Nb2 Ru2 Ta3 V1 in Fmmm / DFT-HSE06 / theoretical band-gap energy 0.00 eV
Co2 Fe1 N1 Ni1 in P4/mmm / DFT-r2SCAN / cell volume per atom 10.3 Å³ per atom
Mg6Tl2N in Fm-3m / DFT-r2SCAN / lattice constant a 8.846 Å / ρ 5.457 g/cc / mean NN distance 2.373 Å / average nearest-neighbor distance around Tl (CN = 12) 3.128 Å
ordered Mg₀.₅Zn₀.₅S in P3m1 / vdW-DF-cx / cell volume per atom 21.7 Å³ per atom
CaCAs2 in R-3m / MS2 / formation enthalpy 0.27 eV atom⁻¹
Hf4 In1 N2 Pt1 in P-6m2 / DFT-HSE06 / cell volume per atom 16.0 Å³ per atom
ScIrCoGa in F-43m / DFT-r2SCAN / formation enthalpy -0.63 eV atom⁻¹
C3 Ge1 Si4 in Pmm2 / DFT-r2SCAN / lattice constant a 3.122 Å / lattice parameter b 6.749 Å / unit-cell edge length c 4.674 Å / ρ 3.726 g/cc / mean NN distance 1.959 Å / shortest Ge–neighbor distance in the first coordination shell 2.299 Å
ordered AlAs₀.₂₅P₀.₇₅ in Amm2 / PET-OMat-S+D3(BJ) (machine-learned potential) / cell volume per atom 20.8 Å³ per atom
Zr2N2S in P-3m1 / DFT-r2SCAN / theoretical E_g^dir 1.961 eV
InAl2PAs2 in Cm / DFT-PBEsol / lowest optical-branch frequency at the BZ center (negative for an imaginary mode) 68.37 cm^-1 / κ_l,avg (300 K) 18.89 W/(m·K) / κ_l,avg (300 K, no isotope scattering) 18.91 W/(m·K)
Pt2 S2 Se1 Sn1 Te3 in Cm / rMS-RPBEl (remark: doubtful: it includes the strain energy of another functional's geometry) / formation energy referenced to the C2/m phases of SnPt₂S₂Se₄ and SnPt₂S₂Te₄ 18.25 meV atom⁻¹